According to optB88-vdW//rev-vdW-DF2, RuI$_3$* → RuI$_2$* + I* on Ru/Si-terminated RuSi(110) with the CsCl structure (remark: this method puts whole depositions too far uphill) has a reaction energy at infinite separation of the adsorbed species of -0.06 eV.
According to ωB97M-V//r²SCAN+rVV10 with a CCSD(T) cluster correction, the reaction O-H* + O-SiH2(NEt2)* → (O)2SiH2* + HNEt2 (later ligand exchange; following O-H* + SiH2(NEt2)2 → O-SiH2(NEt2)* + HNEt2; the grafted Si is bonded to one O of the surface) on amorphous SiO2 with 4.1 OH per nm² (1.45 nm² cell) (remark: r2SCAN+rVV10 missed its lab check on barriers; may be largely strain; one patch of a glass that a learned potential made) has a ΔE‡ of 0.57 eV, a reverse activation energy from the adsorbed products of 0.95 eV and an overall energy barrier including desorption (largest rise from any state to a later one) of 0.59 eV.
At the r2SCAN level, the point defect B$_\text{In}$ in zinc-blende InP (F$\bar{4}$3m) (neutral charge state) shows a B off-site displacement Δr of 0.01 angstrom.
At the r2SCAN level, the point defect B$_\text{i}$ in NTa (P$\bar{6}$m2) (a further low-energy defect structure, 3 N adjacent to the B atom, which lies 1.70 Å from the closest ideal N site) (remark: rough, from a coarse k-mesh) shows a V$_{rel}$ of 5.7 Å³.
According to r2SCAN, a Zn atom (bonded to 5 O; 3.83 Å from the defect) at an O vacancy holding two H (charge 0; as two H on metals; the missing O was bonded to 3 Ga; nearest metals Ga at 1.8 Å, Ga at 2.0 Å, Ga at 2.4 Å, Ga at 2.8 Å and Zn at 3.2 Å) in amorphous In-Ga-Zn oxide (In:Ga:Zn = 1:4:1) (remark: such values missed their lab check; a learned potential made the glass) has a ⁶⁷Zn quadrupole coupling constant (C_Q) of -8.3 MHz and a quadrupolar asymmetry parameter η$_Q$ of 0.22.
At the BEEF-vdW on rescaled rev-vdW-DF2 geometries level, Ru(10$\bar{1}$0) with one Ru atom 4.6 Å below the surface replaced by Al (remark: the same calculation in rev-vdW-DF2 missed its lab check on pure metals) shows an Al-for-Ru substitution energy vs. solid aluminum and ruthenium of -0.68 eV.
According to RPBE//rev-vdW-DF2, CHOH(a) → CH(a) + OH(a), CoAl(110), Al/Co termination has an activation energy from the adsorbed reactant of 0.02 eV.
According to HSE06, the point defect Mo$_\text{i}$ in YAG (Al$_5$O$_{12}$Y$_3$) (chemical potentials referenced to the elemental phases) (remark: a lower state may be missing; a hybrid suits this metal reservoir poorly; not checked against measurements) has a defect formation energy at mid-gap of 5.28 eV, a favored charge state for the Fermi level at the gap center of 3 e, a formation energy in the +5 charge state with the Fermi level at the valence band maximum of -8.17 eV, a formation energy in the +4 charge state with the Fermi level at the valence band maximum of -6.80 eV, a formation energy in the +3 charge state with the Fermi level at the valence band maximum of -4.16 eV and a formation energy in the +2 charge state with the Fermi level at the valence band maximum of -0.23 eV.